DFT results

We ran r²SCAN-D4/SMD//B3LYP-D4 on the aqueous cleavage of the Si-H bond of Si(GeH3)(OH)2-H (a cluster model of SiGe) by water (3 further explicit waters, in pure water, associative path) (remark: this method missed its lab check; in ωB97M-V/SMD it lies below a neighboring minimum, so is no barrier from that side) and found that its Gibbs free energy of the first transition state (Si-O bond formation and 2 H transfers) relative to the separated reactants at 25 °C is 66.1 kJ mol⁻¹.

When the NH3-assisted SiF3-NHSiH3 + H2O reaction (aqueous Si–N cleavage, silicon nitride cluster model) (3 additional explicit water molecules, 1 M etchant, associative mechanism) is calculated with LC-ωPBE-D3(BJ)/SMD//B3LYP-D4 (remark: this method missed its lab check; no saddle was found, so a constrained structure stands in for it), the relative Gibbs energy of TS1 (Si-O formation, 25 °C, separated reactants taken as zero) is 28.6 kJ mol⁻¹.

We ran ωB97M-V/SMD//B3LYP-D4 on the aqueous Si(SiH3)2F-H + OH⁻ reaction (Si-H cleavage, Si cluster model) (3 additional explicit water molecules, 1 M etchant, associative mechanism) (remark: this method missed its lab check; in ωB97M-V/SMD it lies below a neighboring minimum, so is no barrier from that side) and found that its Gibbs free energy of the first transition state (Si-O bond formation and 2 H transfers) relative to the separated reactants at 25 °C is 30.1 kJ mol⁻¹.

When Si–N bond scission in Si(OH)3-NHSi(CH3)3, a molecular model of SiCN, via acidic hydrolysis with H3O⁺ in water (3 additional explicit water molecules, 1 M etchant, associative mechanism) is calculated with PBE0-D3(BJ)/SMD//B3LYP-D4 (remark: this method missed its lab check; the vibrations don't confirm a saddle), the relative Gibbs energy of TS1 (Si-O formation, 25 °C, separated reactants taken as zero) is 26.9 kJ mol⁻¹.

When neutral Si–O bond hydrolysis in Si(OH)3–OSiH3 (SiO2 cluster model) in water (3 additional explicit water molecules, pure water, associative mechanism) is calculated with r²SCAN-D4/SMD//B3LYP-D4 (remark: this method missed its lab check; in ωB97M-V/SMD it lies below a neighboring minimum, so is no barrier from that side), the relative Gibbs energy of TS1 (Si-O formation, 25 °C, separated reactants taken as zero) is 51.8 kJ mol⁻¹, the Gibbs free energy of TS2 (2 H transfers) relative to the separated reactants at 25 °C is 65.2 kJ mol⁻¹ and the TS3 free energy referenced to the free reactants (H transfer, 25 °C) is 67.9 kJ mol⁻¹.

When the breaking of the germanium–silicon bond of Ge(OSiH3)2(SiH3)-SiH3, a cluster mimicking SiGe covered by its native oxide, by the HF2⁻ ion in water (3 additional explicit water molecules, 1 M etchant, associative mechanism) is calculated with ωB97M-V/SMD//B3LYP-D4 (remark: this method missed its lab check; no saddle was found, so a constrained structure stands in for it), the relative Gibbs energy of TS1 (Ge-F formation, 25 °C, separated reactants taken as zero) is 43.5 kJ mol⁻¹, the Gibbs free energy of TS2 (Ge–Si bond cleavage) relative to the separated reactants at 25 °C is 141.9 kJ mol⁻¹ and the ΔG(separated reactants → TS3, 25 °C) for Ge–F formation coupled with 2 H transfers is 137.3 kJ mol⁻¹.

When Si–Si bond oxidation in Si(SiH3)F2-SiH3 (Si cluster model) by aqueous HO2⁻ (stepwise oxidative pathway, 1 M etchant, 3 added explicit waters) is calculated with ωB97M-V/C-PCM//B3LYP-D4 (remark: this method missed its lab check; no saddle was found, so a constrained structure stands in for it), the relative Gibbs energy of TS1 (Si-O formation, 25 °C, separated reactants taken as zero) is 18.6 kJ mol⁻¹.

When the breaking of the germanium-hydrogen bond in GeH(SiH3)(OH)-H (a molecular model of SiGe) by the F⁻ ion in water (3 additional explicit water molecules, 1 M etchant, associative mechanism) is calculated with LC-ωPBE-D3(BJ)/SMD//B3LYP-D4 (remark: this method missed its lab check; no saddle was found, so a constrained structure stands in for it), the relative Gibbs energy of TS1 (Ge-F formation, 25 °C, separated reactants taken as zero) is 67.6 kJ mol⁻¹ and the Gibbs free energy of TS2 (Ge–H bond cleavage) relative to the separated reactants at 25 °C is 158.9 kJ mol⁻¹.

When Si-Si bond oxidation by HOCl in water (silicon cluster model Si(SiH3)F2-SiH3) (stepwise oxidative pathway, 1 M etchant, 3 added explicit waters) is calculated with LC-ωPBE-D3(BJ)/SMD//B3LYP-D4 (remark: this method missed its lab check; in ωB97M-V/SMD it lies below a neighboring minimum, so is no barrier from that side), the Gibbs energy of activation for TS1 measured from the separated reactants (Si-O formation and H transfer, 25 °C) is 27.5 kJ mol⁻¹.

When the aqueous cleavage of the Ge-Ge bond of GeH2(GeH3)-GeH3 (a cluster model of germanium) by F⁻ with NH4⁺ (3 additional explicit water molecules, 1 M preassociated etchant, direct pathway without adduct formation) is calculated with ωB97M-V/C-PCM//B3LYP-D4 (remark: this method missed its lab check; no saddle was found, so a constrained structure stands in for it), the relative Gibbs free energy of TS1 (Ge-F bond making, Ge-Ge bond breaking, 25 °C, separated reactants = 0) is 148.0 kJ mol⁻¹ and the ΔG(separated reactants → transition state 2) for forming the Ge–O bond at 25 °C is 149.2 kJ mol⁻¹.

We ran ωB97M-V/C-PCM//B3LYP-D4 on the aqueous cleavage of the Si-C bond of Si(OH)3-CH2OH (a cluster model of a low-k film, as made or after a plasma) by water (3 additional explicit water molecules, pure water, associative mechanism) (remark: this method missed its lab check; in ωB97M-V/SMD it lies below a neighboring minimum, so is no barrier from that side) and found that its Gibbs free energy of the first transition state (Si-O bond formation and 2 H transfers) relative to the separated reactants at 25 °C is 88.0 kJ mol⁻¹.

When the reaction of SiH3-Cl with aqueous H3O⁺ that breaks the Si-Cl bond by acid hydrolysis (3 additional explicit water molecules, 1 M etchant, associative mechanism) is calculated with LC-ωPBE-D3(BJ)/SMD//B3LYP-D4 (remark: this method missed its lab check; no saddle was found, so a constrained structure stands in for it; probably too high, as the hydronium must stay beside the bond), the relative Gibbs energy of TS1 (Si-O formation, 25 °C, separated reactants taken as zero) is 53.1 kJ mol⁻¹.

When the aqueous etch step in which H2O breaks the Si-O bond of SiH2(OH)-OSiH3 (a cluster representing HSQ) (3 additional explicit water molecules, pure water, associative mechanism) is calculated with DLPNO-CCSD(T)/CBS//B3LYP-D4 plus ωB97M-V/SMD solvation (remark: this method missed its lab check; in ωB97M-V/SMD it lies below a neighboring minimum, so is no barrier from that side), the Gibbs free energy of the first transition state (Si-O bond formation and 2 H transfers) relative to the separated reactants at 25 °C is 89.8 kJ mol⁻¹ and the Gibbs free energy of TS2 (Si–O bond cleavage with H transfer) relative to the separated reactants at 25 °C is 87.0 kJ mol⁻¹.

We ran r²SCAN-D4/SMD//B3LYP-D4 on the aqueous cleavage of the Si-O bond of SiF3-OSiF3 (a cluster model of SiO2) by acid hydrolysis with H3O⁺ (3 further explicit waters, etchant at 1 mol/L, associative path) (remark: this method missed its lab check; the vibrations don't confirm a saddle; probably too high, as the hydronium must stay beside the bond) and found that its Gibbs energy of activation for TS1 measured from the separated reactants (Si-O formation and H transfer, 25 °C) is 49.2 kJ mol⁻¹.

We ran ωB97M-V/SMD//B3LYP-D4 on the breaking of the Ge-Si bond in a cluster model of SiGe, Ge(SiH3)3-SiH3, on reaction with OH⁻ in the aqueous phase (3 additional explicit water molecules, 1 M etchant, direct pathway without adduct formation) (remark: this method missed its lab check; in ωB97M-V/SMD it lies below a neighboring minimum, so is no barrier from that side) and found that its free energy ΔG at 25 °C of the first activated complex, in which Ge-O forms as Ge-Si breaks, taking the separated reactants as zero is 115.9 kJ mol⁻¹.

When the aqueous cleavage of the Si-O bond of SiF3-OSiH3 (a cluster model of SiO2) by NH3 (3 further explicit waters, etchant at 1 mol/L, associative path) is calculated with DLPNO-CCSD(T)/CBS//B3LYP-D4 plus ωB97M-V/SMD solvation (remark: this method missed its lab check; no saddle was found, so a constrained structure stands in for it), the relative Gibbs energy of TS1 (Si-O formation, 25 °C, separated reactants taken as zero) is 36.1 kJ mol⁻¹.

When the aqueous cleavage of the Ge-Ge bond of Ge(GeH3)(OH)2-GeH3 (a cluster model of germanium) by water (helped by ethylenediamine) (3 further explicit waters, etchant at 1 mol/L, associative path) is calculated with r²SCAN-D4/SMD//B3LYP-D4 (remark: this method missed its lab check; in ωB97M-V/SMD it lies below a neighboring minimum, so is no barrier from that side), the Gibbs energy of activation for TS1 measured from the separated reactants (Ge-O formation and H transfer, 25 °C) is 39.9 kJ mol⁻¹.

We ran ωB97M-V/C-PCM//B3LYP-D4 on the aqueous Si–Ge oxidation reaction between H2O2 and the SiH(OH)2–GeH3 molecular cluster model of SiGe (stepwise oxidative pathway, 1 M etchant, 3 added explicit waters) (remark: this method missed its lab check; in ωB97M-V/SMD it lies below a neighboring minimum, so is no barrier from that side) and found that its Gibbs energy of activation for TS1 measured from the separated reactants (Si-O formation and H transfer, 25 °C) is 72.5 kJ mol⁻¹ and its Gibbs free energy of TS2 (2 H transfers) relative to the separated reactants at 25 °C is 78.2 kJ mol⁻¹.

We ran ωB97M-V/C-PCM//B3LYP-D4 on the oxidative attack of aqueous HO2⁻ on the In–As bond of the In(OH)2(H2O)–AsH2 cluster model of InAs (stepwise oxidative pathway, 1 M etchant, 3 added explicit waters) (remark: this method missed its lab check; probably too high, as this functional overestimates saddles with a long O-O bond; includes the metal's uptake of water; the metal may hold too few waters) and found that its Gibbs energy of the first transition state relative to the separated reactants (As-O forms and O-O breaks, 25 °C) is 60.2 kJ/mol.

When HF2⁻ attack on Si(GeH3)2F–H (molecular model of SiGe) in water with rupture of the Si–H bond (3 additional explicit water molecules, 1 M etchant, associative mechanism) is calculated with r²SCAN-D4/SMD//B3LYP-D4 (remark: this method missed its lab check; no saddle was found, so a constrained structure stands in for it), the Gibbs energy of activation for TS1 measured from the separated reactants (Si-F formation and H transfer, 25 °C) is 25.9 kJ mol⁻¹.

We ran ωB97M-V/C-PCM//B3LYP-D4 on the breaking of the Ge-Si bond in a cluster model of SiGe, GeH(GeH3)(SiH3)-SiH3, on reaction with OH⁻ in the aqueous phase (3 additional explicit water molecules, 1 M etchant, direct pathway without adduct formation) (remark: this method missed its lab check; no saddle was found, so a constrained structure stands in for it) and found that its Gibbs free energy ΔG of transition state 1 (where Ge–O forms, Ge–Si breaks and H is transferred) relative to the reactants at infinite separation at 25 °C is 123.7 kJ mol⁻¹.

We ran ωB97M-V/SMD//B3LYP-D4 on the aqueous oxidation of the Si-H bond of Si(OSiH3)2(SiH3)-H (a cluster model of silicon's native oxide) by H2O2 (stepwise oxidative pathway, 1 M etchant, 3 added explicit waters) (remark: this method missed its lab check; in ωB97M-V/SMD it lies below a neighboring minimum, so is no barrier from that side) and found that its Gibbs energy of activation for TS1 measured from the separated reactants (Si-O formation and H transfer, 25 °C) is 63.2 kJ mol⁻¹.

We ran ωB97M-V/SMD//B3LYP-D4 on the wet-etch step in which aqueous HF2⁻ breaks the SiHF-Si bond on a Si(100)-like edge of the H-capped Si10 cage (3 additional explicit water molecules, 1 M etchant, associative mechanism) (remark: this method missed its lab check; no saddle was found, so a constrained structure stands in for it) and found that its relative Gibbs energy of TS1 (Si-F formation, 25 °C, separated reactants taken as zero) is 39.7 kJ mol⁻¹.

When the oxidative attack of aqueous HO2⁻ on the Ge–Si bond of the Ge(SiH3)3–SiH3 cluster model of SiGe (stepwise oxidative pathway, 1 M etchant, 3 added explicit waters) is calculated with ωB97M-V/C-PCM//B3LYP-D4 (remark: this method missed its lab check; the vibrations don't confirm a saddle), the relative Gibbs energy of TS1 (Si-O formation, 25 °C, separated reactants taken as zero) is 32.2 kJ mol⁻¹.

When the cleavage of the Ge–Ge bond in the Ge cluster model GeH2F-GeH3 by aqueous OH⁻ (3 additional explicit water molecules, 1 M etchant, associative mechanism) is calculated with r²SCAN-D4/SMD//B3LYP-D4 (remark: this method missed its lab check; no saddle was found, so a constrained structure stands in for it; in ωB97M-V/SMD it lies below a neighboring minimum, so is no barrier from that side), the relative Gibbs energy of TS1 (Ge-O formation, 25 °C, separated reactants taken as zero) is 29.0 kJ mol⁻¹.

We ran PBE0-D3(BJ)/SMD//B3LYP-D4 on the aqueous Si(SiH3)F2-H + OH⁻ reaction (Si-H cleavage, Si cluster model) (3 additional explicit water molecules, 1 M etchant, associative mechanism) (remark: this method missed its lab check; no saddle was found, so a constrained structure stands in for it; in ωB97M-V/SMD it lies below a neighboring minimum, so is no barrier from that side) and found that its Gibbs energy of activation for TS1 measured from the separated reactants (Si-O formation and H transfer, 25 °C) is 33.3 kJ mol⁻¹.

We ran r²SCAN-D4/SMD//B3LYP-D4 on the aqueous oxidation of the Si-Si bond of SiF-Si at a corner of a ten-atom cage cut from silicon and capped with H, as on a (111) face (a cluster model of silicon) by peracetic acid (stepwise oxidative pathway, 1 M etchant, 3 added explicit waters) (remark: this method missed its lab check; in ωB97M-V/SMD it lies below a neighboring minimum, so is no barrier from that side) and found that its Gibbs energy of activation for TS1 measured from the separated reactants (Si-O formation and H transfer, 25 °C) is 62.1 kJ mol⁻¹.

We ran PBE0-D3(BJ)/SMD//B3LYP-D4 on the aqueous cleavage of the Si-O bond of Si-OH at a corner of the cube Si8O12, whose other corners bear H (a cluster model of SiO2) by HF2⁻ (3 further explicit waters, etchant at 1 mol/L, associative path) (remark: this method missed its lab check; in ωB97M-V/SMD it lies below a neighboring minimum, so is no barrier from that side) and found that its Gibbs energy of activation for TS1 measured from the separated reactants (Si-F formation and H transfer, 25 °C) is 22.8 kJ mol⁻¹.

When the aqueous cleavage of the Si-O bond of SiH3-OSiH3 (a cluster model of hydrogen silsesquioxane) by acid hydrolysis with H3O⁺ (3 further explicit waters, etchant at 1 mol/L, associative path) is calculated with r²SCAN-D4/SMD//B3LYP-D4 (remark: this method missed its lab check; no saddle was found, so a constrained structure stands in for it; in ωB97M-V/SMD it lies below a neighboring minimum, so is no barrier from that side; probably too high, as the hydronium must stay beside the bond), the relative Gibbs energy of TS1 (Si-O formation, 25 °C, separated reactants taken as zero) is 71.3 kJ mol⁻¹.

We ran ωB97M-V/SMD//B3LYP-D4 on the cleavage of the Ge–Si bond by HF in water for the GeH(SiH3)F-SiH3 cluster model of SiGe (3 additional explicit water molecules, 1 M etchant, associative mechanism) (remark: this method missed its lab check; in ωB97M-V/SMD it lies below a neighboring minimum, so is no barrier from that side) and found that its Gibbs free energy of the first transition state (Ge-F bond formation and 2 H transfers) relative to the separated reactants at 25 °C is 37.0 kJ mol⁻¹.

We ran ωB97M-V/C-PCM//B3LYP-D4 on the aqueous cleavage of the Ge-Ge bond of Ge(OGeH3)3-GeH3 (a cluster model of germanium under its native oxide) by water (3 additional explicit water molecules, pure water, associative mechanism) (remark: this method missed its lab check; in ωB97M-V/SMD it lies below a neighboring minimum, so is no barrier from that side) and found that its Gibbs free energy of the first transition state (Ge-O bond formation and 2 H transfers) relative to the separated reactants at 25 °C is 89.5 kJ mol⁻¹.

When the Mo–O bond-breaking reaction of the MoO3 model cluster MoO2(OH)-OMoO2OH with AcOH in water (3 added explicit waters, c(etchant) = 1 mol/L, via initial addition of the new group to the metal) is calculated with ωB97M-V/C-PCM//B3LYP-D4 (remark: this method missed its lab check; in ωB97M-V/SMD it lies below a neighboring minimum, so is no barrier from that side; includes the metal's uptake of water; the metal may hold too few waters; forms with a further bridge, which can be much lower, were left out), the Gibbs energy of activation for TS1 measured from the separated reactants (Mo-O formation and H transfer, 25 °C) is 12.3 kJ mol⁻¹ and the relative Gibbs energy of TS4 (Mo-O bond breaking, 25 °C, separated reactants set to zero) is 24.9 kJ mol⁻¹.